Computed values

[r2SCAN with semicore states] a-In–Ga–Zn–O with cation ratio In:Ga:Zn = 3:2:1, O atom (bonded to 1 In, 2 Ga and 1 Zn at 1.91 to 2.30 Å), melt-quench model no. 5, without defects (remark: such values missed their lab check; a learned potential made the glass; the sign means little, as η is near 1): nuclear quadrupole coupling constant C_Q of ¹⁷O = -3.61 MHz
[r2SCAN meta-GGA] amorphous In-Zn oxide (In:Zn = 1:2), O atom (bonded to 2 In and 2 Zn; 3.08 Å from the defect) at interstitial H (charge -1; as H on metal; nearest metals Zn at 1.6 Å, Zn at 1.7 Å, In at 2.8 Å, Zn at 2.8 Å and Zn at 3.3 Å) (remark: such values missed their lab check; a learned potential made the glass; usually not the lowest form at this charge): nuclear quadrupole coupling constant C_Q of ¹⁷O = 2.96 MHz, EFG asymmetry parameter η = 0.76
[LAK on r2SCAN geometries] amorphous indium gallium oxide with an atomic In:Ga ratio of 2:1, O atom (bonded to 2 In and 1 Ga; 2.91 Å from the defect) at an O vacancy (charge 0; the missing O was bonded to 1 In and 2 Ga; nearest metals In at 1.8 Å, Ga at 1.8 Å, Ga at 2.7 Å, Ga at 3.0 Å and In at 3.6 Å) (remark: such values missed their lab check; a learned potential made the glass; the structure isn't a minimum in HSE06; it may ionize in a larger cell): nuclear quadrupole coupling constant C_Q of ¹⁷O = -4.39 MHz
[r2SCAN meta-GGA] a-In–Ga–Zn–O with cation ratio In:Ga:Zn = 1:1:2, O atom (bonded to 1 In, 1 Ga and 2 Zn; 2.63 Å from the defect) at an O vacancy holding one H (charge -1; as H on metal; the missing O was bonded to 1 Ga and 2 Zn; nearest metals Zn at 1.6 Å, Ga at 1.7 Å, Zn at 2.1 Å, Zn at 3.2 Å and Ga at 3.3 Å) (remark: such values missed their lab check; a learned potential made the glass; it may ionize in a larger cell; metals trap two of the electrons, and in HSE06 such forms are almost never as stable as charge +1): nuclear quadrupole coupling constant C_Q of ¹⁷O = -2.54 MHz, EFG asymmetry parameter η = 0.53
[HSE06 on r2SCAN geometries] a-In–Ga–Zn–O with cation ratio In:Ga:Zn = 2:1:1, O atom (bonded to 2 In and 2 Zn; 3.74 Å from the defect) at an O vacancy holding one H (charge +1; as H on metal; the missing O was bonded to 3 In; nearest metals In at 1.9 Å, In at 2.1 Å, In at 2.3 Å, In at 3.1 Å and Ga at 3.3 Å) (remark: such values missed their lab check; a learned potential made the glass): nuclear quadrupole coupling constant C_Q of ¹⁷O = 1.55 MHz
[HSE06 on r2SCAN geometries] a-In–Ga–Zn–O with cation ratio In:Ga:Zn = 2:1:3, O atom (bonded to 3 In and 1 Zn; 2.72 Å from the defect) at an O vacancy (charge 0; the missing O was bonded to 3 In and 1 Zn; nearest metals In at 2.2 Å, In at 2.3 Å, Zn at 2.4 Å, Zn at 3.2 Å and Zn at 3.2 Å) (remark: such values missed their lab check; a learned potential made the glass; it may ionize in a larger cell; includes a lasting rearrangement of the glass): nuclear quadrupole coupling constant C_Q of ¹⁷O = 3.28 MHz
[LAK on r2SCAN geometries] a-In–Ga–Zn–O with cation ratio In:Ga:Zn = 4:1:1, O atom (bonded to 2 In, 1 Ga and 1 Zn; 3.89 Å from the defect) at an O vacancy (charge +2; the missing O was bonded to 2 In, 1 Ga and 1 Zn; nearest metals Zn at 2.2 Å, Ga at 2.3 Å, In at 2.5 Å, In at 2.5 Å and Ga at 3.2 Å) (remark: such values missed their lab check; a learned potential made the glass; includes a lasting rearrangement of the glass): nuclear quadrupole coupling constant C_Q of ¹⁷O = -1.86 MHz
[r2SCAN with semicore states] amorphous indium zinc oxide with an atomic In:Zn ratio of 1:1, O atom (bonded to 1 In and 3 Zn at 1.96 to 2.11 Å), melt-quench model no. 6, without defects (remark: such values missed their lab check; a learned potential made the glass): nuclear quadrupole coupling constant C_Q of ¹⁷O = 1.85 MHz
[HSE06 on r2SCAN geometries] amorphous In-Ga-Zn oxide (In:Ga:Zn = 5:1:6), O atom (bonded to 2 In and 1 Zn; 1.50 Å from the defect) at interstitial H (charge +1; as a hydroxyl; nearest metals In at 2.4 Å, Zn at 2.5 Å, In at 2.6 Å, In at 2.7 Å and In at 3.0 Å) (remark: such values missed their lab check; a learned potential made the glass): nuclear quadrupole coupling constant C_Q of ¹⁷O = 2.50 MHz
[LAK on r2SCAN geometries] a-In–Ga–Zn–O with cation ratio In:Ga:Zn = 1:3:6, O atom (bonded to 1 Ga and 2 Zn at 1.82 to 1.93 Å), melt-quench model no. 7, without defects (remark: such values missed their lab check; a learned potential made the glass): nuclear quadrupole coupling constant C_Q of ¹⁷O = 4.68 MHz
[r2SCAN meta-GGA] amorphous indium gallium oxide with an atomic In:Ga ratio of 1:2, O atom (bonded to 2 In and 1 Ga; 2.67 Å from the defect) at interstitial H (charge -1; as H on metal; nearest metals Ga at 1.6 Å, In at 1.9 Å, Ga at 2.9 Å, Ga at 3.3 Å and In at 3.6 Å) (remark: such values missed their lab check; a learned potential made the glass; usually not the lowest form at this charge): nuclear quadrupole coupling constant C_Q of ¹⁷O = 4.45 MHz, EFG asymmetry parameter η = 0.40
[r2SCAN meta-GGA] a-In–Ga–Zn–O with cation ratio In:Ga:Zn = 2:3:1, O atom (bonded to 1 In, 1 Ga and 2 Zn; 3.81 Å from the defect) at an O vacancy (charge 0; the missing O was bonded to 1 In and 2 Ga; nearest metals In at 1.3 Å, Ga at 1.8 Å, Ga at 2.4 Å, In at 3.3 Å and Zn at 3.5 Å) (remark: such values missed their lab check; a learned potential made the glass; the sign means little, as η is near 1): nuclear quadrupole coupling constant C_Q of ¹⁷O = -2.51 MHz, EFG asymmetry parameter η = 0.96
[r2SCAN with semicore states] amorphous indium zinc oxide with an atomic In:Zn ratio of 2:1, O atom (bonded to 3 In and 2 Zn at 2.00 to 2.54 Å), melt-quench model no. 5, without defects (remark: such values missed their lab check; a learned potential made the glass): nuclear quadrupole coupling constant C_Q of ¹⁷O = 2.68 MHz
[r2SCAN meta-GGA] amorphous gallium zinc oxide with an atomic Ga:Zn ratio of 5:1, O atom (bonded to 3 Ga; 3.75 Å from the defect) at an O vacancy (charge 0; the missing O was bonded to 2 Ga and 1 Zn; nearest metals Ga at 1.6 Å, Ga at 1.7 Å, Zn at 2.6 Å, Ga at 3.0 Å and Ga at 3.3 Å) (remark: such values missed their lab check; a learned potential made the glass): nuclear quadrupole coupling constant C_Q of ¹⁷O = 5.50 MHz, EFG asymmetry parameter η = 0.20
[LAK on r2SCAN geometries] amorphous indium zinc oxide with an atomic In:Zn ratio of 5:1, O atom (bonded to 3 In and 1 Zn; 2.63 Å from the defect) at an O vacancy with one H 3.4 Å away (charge -1; as H on metal; the missing O was bonded to 3 In and 1 Zn; the metals nearest to the vacant site are In at 1.7 Å, In at 2.0 Å, In at 2.4 Å, In at 2.5 Å and Zn at 3.7 Å) (remark: such values missed their lab check; a learned potential made the glass; the structure isn't a minimum in HSE06; it may ionize in a larger cell; metals trap two of the electrons, and in HSE06 such forms are almost never as stable as charge +1): nuclear quadrupole coupling constant C_Q of ¹⁷O = 2.70 MHz
[LAK on r2SCAN geometries] a-In–Ga–Zn–O with cation ratio In:Ga:Zn = 5:1:3, O atom (bonded to 3 In and 1 Zn; 3.22 Å from the defect) at interstitial H (charge -1; as a hydroxyl; nearest metals In at 2.5 Å, In at 2.6 Å, In at 2.6 Å, Ga at 2.7 Å and Zn at 3.0 Å) (remark: such values missed their lab check; a learned potential made the glass; it may ionize in a larger cell; metals trap two of the electrons, and in HSE06 such forms are almost never as stable as charge +1): nuclear quadrupole coupling constant C_Q of ¹⁷O = 1.81 MHz
[r2SCAN with semicore states] amorphous gallium zinc oxide with an atomic Ga:Zn ratio of 2:1, O atom (bonded to 2 Ga and 1 Zn at 1.81 to 2.02 Å), melt-quench model no. 3, without defects (remark: such values missed their lab check; a learned potential made the glass): nuclear quadrupole coupling constant C_Q of ¹⁷O = 5.14 MHz
[LAK on r2SCAN geometries] a-In–Ga–Zn–O with cation ratio In:Ga:Zn = 3:1:1, O atom (bonded to 1 In and 2 Ga at 1.85 to 2.21 Å), melt-quench model no. 6, without defects (remark: such values missed their lab check; a learned potential made the glass): nuclear quadrupole coupling constant C_Q of ¹⁷O = 3.18 MHz
[LAK on r2SCAN geometries] amorphous In-Ga-Zn oxide (In:Ga:Zn = 1:2:1), O atom (bonded to 1 Ga and 3 Zn; 3.26 Å from the defect) at an O vacancy (charge 0; the missing O was bonded to 2 Ga and 2 Zn; nearest metals Ga at 1.3 Å, Zn at 1.8 Å, Zn at 2.0 Å, Ga at 2.4 Å and Ga at 3.2 Å) (remark: such values missed their lab check; a learned potential made the glass; includes a lasting rearrangement of the glass): nuclear quadrupole coupling constant C_Q of ¹⁷O = -2.98 MHz
[r2SCAN meta-GGA] amorphous indium zinc oxide with an atomic In:Zn ratio of 1:3, O atom (bonded to 1 In and 2 Zn; 2.99 Å from the defect) at an O vacancy with one H 3.0 Å away (charge -1; as H on metal; the missing O was bonded to 1 In and 3 Zn; the metals nearest to the vacant site are Zn at 1.4 Å, Zn at 1.5 Å, In at 2.1 Å, Zn at 2.5 Å and Zn at 3.2 Å) (remark: such values missed their lab check; a learned potential made the glass; it may ionize in a larger cell; metals trap two of the electrons, and in HSE06 such forms are almost never as stable as charge +1): nuclear quadrupole coupling constant C_Q of ¹⁷O = 3.33 MHz, EFG asymmetry parameter η = 0.62
[HSE06 on r2SCAN geometries] a-In–Ga–Zn–O with cation ratio In:Ga:Zn = 1:3:2, O atom (neighbours Ga at 1.80 Å (which has 4 O), Ga at 1.86 Å (4 O), Zn at 2.05 Å (5 O); 3.01 Å from the defect) at an O vacancy (charge 0; the missing O was bonded to 1 In and 2 Ga; nearest metals Ga at 1.8 Å, In at 1.8 Å, Ga at 2.8 Å, Ga at 3.3 Å and Zn at 3.3 Å) (remark: such values missed their lab check; a learned potential made the glass): nuclear quadrupole coupling constant C_Q of ¹⁷O = -4.61 MHz, EFG asymmetry parameter η = 0.80
[LAK on r2SCAN geometries] amorphous Ga2O3 (a-Ga2O3), O atom (bonded to 3 Ga; 3.95 Å from the defect) at an O vacancy holding one H (charge +1; as H on metal; the missing O was bonded to 3 Ga; nearest metals Ga at 1.9 Å, Ga at 2.1 Å, Ga at 2.1 Å, Ga at 3.0 Å and Ga at 3.2 Å) (remark: such values missed their lab check; a learned potential made the glass): nuclear quadrupole coupling constant C_Q of ¹⁷O = 4.26 MHz
[r2SCAN meta-GGA] amorphous indium gallium oxide with an atomic In:Ga ratio of 1:1, O atom (bonded to 1 In and 2 Ga; 2.53 Å from the defect) at an O vacancy holding one H (charge +1; as H on metal; the missing O was bonded to 1 In and 2 Ga; nearest metals Ga at 1.9 Å, In at 2.2 Å, Ga at 2.4 Å, Ga at 2.9 Å and Ga at 3.5 Å) (remark: such values missed their lab check; a learned potential made the glass): nuclear quadrupole coupling constant C_Q of ¹⁷O = 6.31 MHz, EFG asymmetry parameter η = 0.61
[r2SCAN with semicore states] a-In–Ga–Zn–O with cation ratio In:Ga:Zn = 10:1:1, O atom (bonded to 4 In at 2.11 to 2.53 Å), melt-quench model no. 7, without defects (remark: such values missed their lab check; a learned potential made the glass): nuclear quadrupole coupling constant C_Q of ¹⁷O = -1.00 MHz